DFT results

KBa2P5 (space group Cmc21) by r2SCAN+rVV10 => mean K Bader volume 21.7 Å^3, mean Ba Bader volume 27.2 Å^3, mean P Bader volume 27.9 Å^3
Sn2PO4 (space group C2) by r2SCAN+rVV10 => mean Sn Bader volume 26.2 Å^3, mean P Bader volume 2.8 Å^3, mean O Bader volume 16.9 Å^3